{"compound": "Cu13Au2", "space_group": "P-1", "method": "DFT (r2SCAN)", "formation energy per atom [eV atom⁻¹]": 0.0}
{"compound": "Ca2Pd3SnGe4", "space_group": "P-4m2", "method": "DFT (r2SCAN)", "formation energy per atom [eV atom⁻¹]": -0.6}
{"compound": "CrFeSi", "space_group": "Cmmm", "method": "DFT (r2SCAN)", "formation energy per atom [eV atom⁻¹]": -0.1}
{"compound": "Ce3AlVS7", "space_group": "P63", "method": "DFT (r2SCAN)", "formation energy per atom [eV atom⁻¹]": -2.0}
{"compound": "TiNi4Zn3", "space_group": "Pmma", "method": "DFT (r2SCAN)", "formation energy per atom [eV atom⁻¹]": -0.3}
{"compound": "Zr2Ni4ZnAl", "space_group": "P-3m1", "method": "DFT (r2SCAN)", "formation energy per atom [eV atom⁻¹]": -0.5}
{"compound": "Rb2US3", "space_group": "C2/m", "method": "r²SCAN+rVV10", "formation energy per atom [eV atom⁻¹]": -1.7}
{"compound": "La2Pd3Al2", "space_group": "Cmcm", "method": "DFT (r2SCAN)", "formation energy per atom [eV atom⁻¹]": -0.9}